DFT results

crystal; symmetry; case; theory; remark; result
yttrium gallium sulfide (Y₃GaS); Cmcm, no. 63; (001) surface plane, top layer Y, then S; r2SCAN+rVV10; -; work function 3.05 eV
ordered InAs₀.₇₅P₀.₂₅; Pmm2, no. 25; interstitial H; r2SCAN+rVV10 with HSE06 band edges; -; "transition level above valence band (+1/0) 0.63 eV; transition level below conduction band (+1/0) 0.00 eV"
calcium europium iodide (CaEuI₄); P2/m, no. 10; -; r2SCAN+rVV10; -; "sizes of spin moments (with spin-orbit coupling, Eu) 6.90 μB; net spin moment (with spin-orbit coupling) 6.98 μB per formula unit"
Sr2Ca(BO3)2; R-3m; Be on B's site; r2SCAN with HSE06 band edges; "further charges may be stable; The perfect crystal gains by a distortion that a defect or a carrier set off in another calculation, so it is probably unstable at 0 K, and these numbers are for the undistorted form"; "transition level above valence band (0/-1) 1.30 eV; transition level below conduction band (0/-1) 3.92 eV"